DFT results

Calculations on the reactant complex of the gas-phase reaction HN(CH3)2 + Si(OH)(OSiH3)3 → H2O + Si(OSiH3)3(N(CH3)2) (singlet; second reactant: a molecular model of a lone silanol; surface modeled: silica) with r2SCAN-D4//ωB97X-D3(BJ) (remark: not checked against measurements) yield a H(298 K) − ΣH(free reactants, 298 K) of -26.3 kJ mol⁻¹.
Calculations on the product complex of the gas-phase protolysis Al(N(CH3)2)3 + CH3OH → Al(N(CH3)2)2(CH3O) + HN(CH3)2 (spin-zero state) with ωB97M-V//ωB97X-D3(BJ) (remark: not checked against measurements) yield a H(298 K) − ΣH(free reactants, 298 K) of -169.3 kJ mol⁻¹.
With ωB97M-V//ωB97X-D3(BJ), we obtain for the reactant adduct in the vapor-phase protolysis step ZrCl4 + HCOOH → Zr(HCOO)Cl3 + HCl (spin-zero state) (remark: not checked against measurements) a H(298 K) − ΣH(free reactants, 298 K) of -74.2 kJ mol⁻¹.
With ωB97M-V//ωB97X-D3(BJ) (ωB97X-V for some structures), we obtain for the product complex of the gas-phase reaction CoCp(CO)2 + SiH(NH2)3 → CoH(CO)2 + Si(NH2)3(cyclo[CHCHCHCHCH]) (singlet; second reactant: a molecular model of a hydride on nitride; surface modeled: silicon nitride) (remark: not checked against measurements) a H(298 K) − ΣH(free reactants, 298 K) of 54.1 kJ mol⁻¹.
With PBE0-D3(BJ)//ωB97X-D3(BJ), we obtain for the reactant complex of the gas-phase oxidative addition Mo(CH2CHCH2)Cp(CO) + Si2H6 → Mo(CH2CHCH2)(SiH3)2Cp(CO) (singlet) (remark: not checked against measurements) a H(298 K) − ΣH(free reactants, 298 K) of -136.1 kJ mol⁻¹.
Calculations on the product complex of the gas-phase protolysis MoF6 + (CH3)2NNH2 → Mo(CH3N(CH3)NH)F5 + HF (singlet) with ωB97M-V//ωB97X-D3(BJ) (remark: not checked against measurements) yield a H(298 K) − ΣH(free reactants, 298 K) of -97.4 kJ mol⁻¹.
Calculations on the product complex of the gas-phase protolysis Rh(C2H4)2Cp + CH3OH → Rh(C2H4)2(CH3O) + CpH (spin-zero state) with PW6B95-D3(BJ)//ωB97X-D3(BJ) (remark: not checked against measurements) yield a H(298 K) − ΣH(free reactants, 298 K) of 98.9 kJ mol⁻¹.
Calculations on the reactant complex of the gas-phase oxidative addition Ru(CH3)Cp(CO) + NH3 → RuH(CH3)(NH2)Cp(CO) (spin-zero state) with PBE0-D3(BJ)//ωB97X-D3(BJ) (remark: not checked against measurements) yield a H(298 K) − ΣH(free reactants, 298 K) of -114.5 kJ mol⁻¹.
With PBE0-D3(BJ)//ωB97X-D3(BJ), we obtain for an intermediate of the gas-phase ligand exchange Al(CH3CH(CH3)O)(CH3)2 + AlCl3 → Al(CH3CH(CH3)O)(CH3)Cl + Al(CH3)Cl2 (singlet state, old and new bonds both present) (remark: not checked against measurements) a H(298 K) − ΣH(free reactants, 298 K) of -124.0 kJ mol⁻¹.
With PBE0-D3(BJ)//ωB97X-D3(BJ), we obtain for the pre-reactive complex for gas-phase ligand exchange between MoCl5 and AlH(CH3)2 to form MoHCl4 and Al(CH3)2Cl (spin multiplicity 2) (remark: not checked against measurements) a H(298 K) − ΣH(free reactants, 298 K) of -45.5 kJ mol⁻¹.
Calculations on the product complex of the gas-phase ligand exchange Mo(CH2CHCH2)Cp(CO)2 + AlH3 → MoHCp(CO)2 + AlH2(CH2CHCH2) (singlet) with PBE0-D3(BJ)//ωB97X-D3(BJ) (remark: not checked against measurements) yield a H(298 K) − ΣH(free reactants, 298 K) of -112.9 kJ mol⁻¹.
With PW6B95-D3(BJ)//ωB97X-D3(BJ), we obtain for a gas-phase ligand-exchange intermediate (reactants InCl3 + AlI3, products InCl2I + AlClI2) (singlet state, old and new bonds both present) (remark: not checked against measurements) a H(298 K) − ΣH(free reactants, 298 K) of -131.4 kJ mol⁻¹.